Computed values

compound	symmetry	system	method	remark	result	measured
2H-CuAlO2	P63/mmc	+1% biaxial strain in the (10-10) plane	DFT-HSE06	-	calculated smallest direct gap 3.974 eV; energy relative to the unstrained cell 2.792 meV/atom; mean in-plane stress, positive in tension 4.596 GPa	-
monoclinic C5H11NO5	Cc, monoclinic	at 2 GPa	HSE06+D3	-	calculated smallest direct gap 6.899 eV	-
YBiCu2Te4	P2/m	-	GW (G₀W₀@HSE06)	-	calculated smallest direct gap 1.836 eV; median energy of the optical transitions 3.648 eV	-
monoclinic Ba2Ti2SnO8	C2/m, monoclinic	-	LDA+U	-	calculated smallest direct gap 2.973 eV	-
trigonal LaLuAl2O6	P-3m1, trigonal	at 10 GPa	DFT-HSE06	-	calculated smallest direct gap 5.728 eV	-
Ge3Si3N8	R3	+0.75% biaxial strain in the (0001) plane	GW (G₀W₀@r2SCAN)	-	calculated smallest direct gap 4.904 eV	-
ScInTe3	Cmc21	-4.5% uniaxial strain along [100]	HSE06+D3	-	calculated smallest direct gap 1.181 eV; energy relative to the unstrained cell 12.66 meV/atom; uniaxial stress, positive in tension -2.699 GPa	-
rhombohedral MgHg3S4	R3m, rhombohedral	ε_biax = +4.5% in the (11-20) plane, all other strains zero	GAM	doubtful: the gap is so narrow that the bands may be crossed or inverted	calculated smallest direct gap 0.098 eV	-
monoclinic Zr4Pt4SnGeSi2	Pm, monoclinic	under uniaxial strain of +2.4% in the [001] direction	DFT (LDA)	-	calculated smallest direct gap 1.094 eV	-
Zn2GeSn3O6	Cm	-	DFT-r2SCAN	-	calculated smallest direct gap 1.703 eV	-
NaAl2TaO6	R-3	-	DFT-HSE06	-	calculated smallest direct gap 6.251 eV; hole mass (harmonic mean over directions) 2.326 m_e	-
SbSe2	C2/m	-1% biaxial strain in the (001) plane	DD-RSH-CAM	-	calculated smallest direct gap 1.280 eV	-
Ba2AuN	R-3m	-	B1WC	-	calculated smallest direct gap 1.231 eV	-
zinc silicate-V	-	ε_biax = +3% in the (001) plane, all other strains zero	DFT-PBEsol	-	calculated smallest direct gap 2.128 eV	unstrained Zn2SiO4 (willemite, R-3): band gap 5.4 eV
8H-silicon carbide	-	+1.8% shear deformation between [11-20] and [1-100]	CAM-B3LYP	-	calculated smallest direct gap 7.114 eV; median energy of the optical transitions 12.07 eV	unstrained SiC (3C, F-43m): smallest direct gap 6.0 eV (298 K)
tetragonal SbOBr (antimony oxybromide)	P4/nmm, tetragonal	+3% biaxial strain parallel to (001)	HSE06+D3	-	calculated smallest direct gap 2.647 eV; hole mass (harmonic mean over directions) 0.756 m_e; energy relative to the unstrained cell 18.12 meV/atom; mean in-plane stress, positive in tension 4.663 GPa	-
monoclinic Cd2Hg2S3Se	Pm, monoclinic	-	DFT-HSE06	-	calculated smallest direct gap 0.917 eV	-
trigonal MoCl6	P-31m, trigonal	-	DD-r2SCANH	-	calculated smallest direct gap 1.992 eV	-
trigonal Ca6SbP5	P31m, trigonal	-	B3PW91	-	calculated smallest direct gap 2.103 eV	-
In5AlP6	Pm	-	PBE0-1/3	-	calculated smallest direct gap 2.885 eV	-
triclinic C20H14N4	P-1, triclinic	at 6 GPa	evGW0@PBEsol	-	calculated smallest direct gap 3.359 eV	-
hcp argon	P6_3/mmc, hexagonal	-	vdW-DF3-opt2	-	calculated smallest direct gap 8.393 eV	Ar (solid, Fm-3m): band gap 14.17 eV (exciton absorption spectrum)
monoclinic C4H5ClN2O4	P2_1/c, monoclinic	-	revPBE0	-	calculated smallest direct gap 5.499 eV	-
tetragonal BaCu2O2	I4_1/amd, tetragonal	under uniaxial strain of -1% in the [100] direction	DFT-r2SCAN	-	calculated smallest direct gap 1.697 eV	-